Computed values

* B2 ScRh: r2SCAN theoretical density 7.42 g/cm3, energy relative to the most stable decomposition products -132 meV/atom, energy of cohesion 5.81 eV per atom, DOS(E_F) 0.272 per eV per atom
* TlCoTe2 in P-3m1: r2SCAN+rVV10 theoretical density 8.56 g/cm3, energy relative to the most stable decomposition products 59 meV/atom, energy of cohesion 3.26 eV per atom, DOS(E_F) 0.29 per eV per atom